| crystal | case | method | remark | result |
|---|---|---|---|---|
| a-InGaZnO (In:Ga:Zn = 3:2:1) | In atom (bonded to 6 O; 3.73 Å from the defect) at an O vacancy (charge +2; the missing O was bonded to 1 In, 1 Ga and 1 Zn; nearest metals In at 2.2 Å, Ga at 2.5 Å, Zn at 2.7 Å, Zn at 2.7 Å and In at 3.5 Å) | DFT (r2SCAN) | such values missed their lab check, which had only other elements; a learned potential made the glass; the sign means little, as η is near 1 | ¹¹⁵In NMR quadrupolar coupling parameter C_Q 58 MHz; asymmetry parameter of the nuclear quadrupole interaction 0.94 |
| adsorbed SiCl4 on iPr-amd-precovered (1.3 nm⁻²) Ni/Si-terminated NiSi(111) | 1.54 nm² cell, iPr-amd: N,N'-diisopropylacetamidinate | rev-vdW-DF2 | this method missed its lab check on clean surfaces | E_ads (negative if bound) -0.47 eV |